According to r2SCAN+rVV10, ordered CdTe0.5S0.5 (space group Pna21) has a net magnetic moment of 0.00 μB per atom.
At the DFT (r2SCAN) level, Ru2 W1 (space group I41/amd) shows a net magnetic moment of 0.00 μB per atom.